GGA-PBEsol predicts that Co4CuIn3 (P3m1) has a theoretical bandgap energy of 0.00 eV. GGA-PBEsol gives Au₇In₂Ga₂ (C2/m) a volume per atom of 19.4 Å³/atom. GGA-PBEsol gives MgCdBe₂S₄ (P3m1) a Debye temperature from elastic constants of 321.9 K. r2SCAN meta-GGA predicts that NaAgTa₂N₄ (P1) (at p = 4 GPa) has a direction-averaged hole mass m_h (harmonic mean) of 1.339 m_0.